Calculated properties

| formula | symmetry | functional | remark | formation energy per atom [eV/atom] | experiment |
|---|---|---|---|---|---|
| copper aluminum oxide CuAlO2 | R-3m, no. 166 | SevenNet-0 (machine-learned potential) | - | -1.9 | - |
| GeSiO4 | Cmmm, no. 65 | RPA@r2SCAN | - | -2.4 | - |
| Ag2Au4In | Cm | r2SCAN+SOC | - | -0.1 | - |
| aluminum gallium telluride Al5GaTe6 | Cm, no. 8 | r2SCAN+rVV10 | doubtful: it includes the strain energy of another functional's geometry | -0.4 | - |
| magnesium cadmium zinc telluride Mg6CdZnTe8 | P4/mmm, no. 123 | r²SCAN | - | -0.8 | - |
| kesterite-type Ag2ZnGeS4 | - | GGA-PBEsol | - | -0.4 | Ag2ZnGeS4 (phase not stated): formation enthalpy = -449.2 kJ/mol (298.15 K, from equilibrium with GeS, GeS2 and ZnS, extrapolated from about 500 K, EMF of galvanic cells) |
| SrAg2Zn | R-3m | GGA-PBEsol | - | -0.2 | - |
| tantalum titanium silicide TaTiSi | Fmmm, no. 69 | r²SCAN | - | -0.7 | - |
| AuSnBi intermetallic | F-43m, no. 216 | PBEsol+SOC | - | -0.1 | - |
| Hg2Pb2Te3Se | Fmm2, no. 42 | r²SCAN | - | -0.2 | - |
| LaPdSiN | P4/nmm, no. 129 | HSE06 | - | -1.2 | - |
| Hf2Ti2CN3 | Pmm2, no. 25 | OFR2 | doubtful: it includes the strain energy of another functional's geometry | -1.8 | - |
| indium bismuth oxide InBiO2 | P63/mmc, no. 194 | HSE06 | - | -1.2 | - |
| CsAgS | P4/nmm | r²SCAN | - | -0.7 | - |
| Ge2AsPSe2 | P-1, no. 2 | vdW-DF3-opt1 | - | -0.1 | - |
| In6PAs4Sb | Pmm2, no. 25 | r2SCAN+D3(BJ) | doubtful: it includes the strain energy of another functional's geometry | -0.3 | - |
| ScGe2SbS5 | Cm | optB88-vdW | - | -0.9 | - |
| Mg2Hg2SeTe3 | P-4m2, no. 115 | HSE06 | - | -0.7 | - |
| vanadium hydride VH | Cccm, no. 66 | LDA | - | -0.4 | - |
| Mg4Pt3AuGa2 intermetallic | C2, no. 5 | optB88-vdW | doubtful: it includes the strain energy of another functional's geometry | -0.7 | - |
| PtPdAl2 intermetallic | Fm-3m, no. 225 | PET-OMAD-S (machine-learned potential) | - | -0.9 | - |
| aluminum boride Al2B | P-3m1, no. 164 | SCAN+rVV10 | - | 0.0 | - |
| TiZrBi intermetallic | I4/mmm, no. 139 | PET-OMAD-S (machine-learned potential) | - | -0.2 | - |
| YZrN2 | P4/mmm | r²SCAN | - | -1.9 | - |
| InGa3PSb3 | Pmm2, no. 25 | r²SCAN | - | -0.2 | - |
| beryllium mercury telluride BeHg6Te7 | R3m, no. 160 | PET-OMAD-S (machine-learned potential) | - | -0.1 | - |
| RuB | Immm | SOGGA | - | -0.4 | - |
| bismuth rhodium bromide BiRhBr6 | C2, no. 5 | LDA | doubtful: it includes the strain energy of another functional's geometry | -0.9 | - |
| scandium yttrium nitride ScYN2 | P4/nmm, no. 129 | LDA | - | -2.1 | - |
| tantalum tungsten rhenium phosphide TaW2ReP4 | C2, no. 5 | MS-B86bl | doubtful: it includes the strain energy of another functional's geometry | -0.4 | - |
| Ti6InSi | P-6m2 | HSE06 | - | -0.3 | - |
| silver cadmium nitride Ag4CdN2 | R-3m, no. 166 | r2SCAN+D4 | doubtful: it includes the strain energy of another functional's geometry | 0.8 | - |